## Pca2₁ HfO2, stress-free, single domain, axis 1 the long one and 3 along the polarization as counted from fluorite
PBEsol results
remark: not checked against measurements
piezoelectric constant e33: -1.34 C/m2
piezoelectric constant e31: -1.53 C/m2
piezoelectric constant e32: -1.40 C/m2
piezoelectric constant e15: -0.23 C/m2
piezoelectric constant e24: 0.68 C/m2